Calculated properties

Compound, Symmetry, Functional, Remark, Energy of formation [eV/atom]
CuCdSnO3, P4mm, r2SCAN+D3(BJ), -, -0.94
MgGeN2, P3m1, PBEsol, doubtful, -0.50
FeNiB2, "Amm2, #38", PBEsol, -, -0.38
TiHfCN, "I-4m2, #119", PBEsol, -, -1.47